orthorhombic Hf2Pd2Au(001) surface (Cmcm), 9.7 Å thick film by PET-MAD-S 1.6 (machine-learned potential) (remark: doubtful) => surface energy σ 1.64 J m-2
tetragonal HfFe4Ge6(001) surface (I-42m), 4.3 Å thick film by DFT-PBEsol => surface energy σ 1.85 J m-2
monoclinic Cu2HgSiSeTe3(010) surface (Cm), 4.3 Å thick film by DFT-r2SCAN (remark: doubtful: the cells may differ in a second way, such as a distortion that only some of them made, so their differences needn't come from the stated change) => surface energy σ 0.33 J m-2
tetragonal WRhPt(110) surface (I4mm), 7.8 Å thick film by DFT-PBEsol => surface energy σ 3.01 J m-2
tetragonal Na2CrO4(100) surface (I-42m), 5.5 Å thick film by HSE12s (remark: doubtful: it includes the strain energy of another functional's geometry) => surface energy σ 0.24 J m-2
tetragonal LiAg3Cl4(100) surface (I-42m), 11.6 Å thick film by MACE-MPA-0+D3(BJ) (machine-learned potential) => surface energy σ 0.35 J m-2
orthorhombic Ta5W(010) surface (Cmmm), 13.9 Å thick film by DFT-HSE06 (remark: doubtful: it includes the strain energy of another functional's geometry) => surface energy σ 2.71 J m-2
tetragonal Hf4NbZn5(101) surface (P4/mmm), 13.0 Å thick film by MACE-MPA-0 (machine-learned potential) => surface energy σ 1.77 J m-2
Pt4Ag (C2/m), (100) surface, 12.2 Å film by DFT-r2SCAN => surface energy σ 1.88 J m-2
Ti (P6/mmm), (10-11) surface, 20.5 Å film by DFT-HSE06 (remark: doubtful: it includes the strain energy of another functional's geometry) => surface energy σ 2.29 J m-2 [observed: Ti (phase not stated): mean surface energy = 1.69 J/m² (at melting point)]
hexagonal Cr3N(11-20) surface (P6322), 11.5 Å thick film by DFT-HSE06 (remark: doubtful: it includes the strain energy of another functional's geometry) => surface energy σ 2.74 J m-2
L12 Ni3Fe(311) surface, 6.3 Å thick film by DFT-HSE06 (remark: doubtful: it includes the strain energy of another functional's geometry) => surface energy σ 2.37 J m-2
monoclinic Sn6S2SeTe3(010) surface (C2/m), 12.9 Å thick film by DFT-HSE06 (remark: doubtful: it includes the strain energy of another functional's geometry) => surface energy σ 0.11 J m-2
WN2 (P6422), (10-11) surface, 15.8 Å film by HISS (remark: doubtful: it includes the strain energy of another functional's geometry) => surface energy σ 1.79 J m-2
tetragonal Ni4Cu(110) surface (I4/m), 3.9 Å thick film by PET-OMat-S (machine-learned potential) => surface energy σ 2.56 J m-2
alpha-FeSi2(001) surface, 5.1 Å thick film by DFT-PBEsol => surface energy σ 2.24 J m-2
orthorhombic CeAl(110) surface (Cmcm), 14.4 Å thick film by CHGNet 0.3.0 (machine-learned potential) => surface energy σ 0.71 J m-2
tetragonal SnS(001) surface (P4/nmm), 11.8 Å thick film by DFT-PBEsol => surface energy σ 0.13 J m-2
hexagonal Y6GaSb2(10-10) surface (P-62m), 21.2 Å thick film by PET-OMat-S (machine-learned potential) => surface energy σ 0.78 J m-2
rhombohedral CdZn2S2Se(11-20) surface (R3m), 5.9 Å thick film by DFT (LDA) (remark: doubtful: it includes the strain energy of another functional's geometry) => surface energy σ 0.46 J m-2
orthorhombic CdZnSSe(110) surface (Pmn21), 14.0 Å thick film by Stillinger-Weber (force field) => surface energy σ 0.80 J m-2
cubic Ra2Si(111) surface (Fm-3m), 9.3 Å thick film by PET-MAD-S 1.6 (machine-learned potential) => surface energy σ 0.32 J m-2
tetragonal ZrTiCoPd(110) surface (P4mm), 6.3 Å thick film by PET-OMat-S (machine-learned potential) => surface energy σ 1.45 J m-2
tetragonal CaRhAsF(100) surface (P4/nmm), 10.0 Å thick film by DFT-r2SCAN => surface energy σ 0.89 J m-2